DFT results

* h-BN, complex of nitrogen-site carbon and nitrogen-site carbon (C_N–C_N), at the measured lattice, charge +1, spin 1/2, about C2v symmetry, nucleus: B with 2 N at 1.42 to 1.43 Å and 1 C at 1.52 Å, 1.52 Å from the atom with the most spin, mean of 2 alike: HSE06 quadrupole coupling eQVzz/h of ¹¹B 4.07 MHz, field-gradient asymmetry η 0.09, net spin on the atom (in its Voronoi cell) 0.015 electrons, net s spin on the atom (in its PAW sphere) -0.001 electrons, net p spin on the atom (in its PAW sphere) 0.002 electrons
* β-Si3N4, complex of silicon-site boron and silicon-site germanium (B_Si–Ge_Si), charge 0, spin 1/2, about Cs symmetry, nucleus: B with 4 N at 1.58 to 1.69 Å, part of the defect, 1.69 Å from the atom with the most spin: r2SCAN on HSE06 geometries quadrupole coupling eQVzz/h of ¹¹B 0.97 MHz, net spin on the atom (in its Voronoi cell) -0.013 electrons
* wurtzite AlN, complex of aluminum-site boron and aluminum-site lithium (B_Al–Li_Al), charge -1, spin 1/2, about C1 symmetry, nucleus: B with 4 N at 1.60 to 1.67 Å, part of the defect, 1.6 Å from the atom with the most spin: r2SCAN on HSE06 geometries quadrupole coupling eQVzz/h of ¹¹B 0.35 MHz, net spin on the atom (in its Voronoi cell) -0.016 electrons
* 4H-SiC (No. 186), complex of silicon-site boron and silicon-site germanium (B_Si–Ge_Si), 4H polytype, charge 0, spin 1/2, on the hexagonal site of Si and the hexagonal site of Si, about C1 symmetry, nucleus: B with 3 C at 1.64 to 1.67 Å, part of the defect, 2.42 Å from the atom with the most spin: HSE06 quadrupole coupling eQVzz/h of ¹¹B 3.86 MHz, field-gradient asymmetry η 0.04, net spin on the atom (in its Voronoi cell) 0.025 electrons, net s spin on the atom (in its PAW sphere) -0.001 electrons, net p spin on the atom (in its PAW sphere) 0.002 electrons